DFT results

Within r2SCAN+rVV10, monoclinic K$_2$VMo$_5$S$_6$ (Pm) is found to have a ΔE vs. competing phases of 48 meV/atom.
tetragonal HgCd$_2$ (I4/mmm) was studied in r2SCAN meta-GGA, where its total magnetic moment per atom equals 0.0 μB/atom.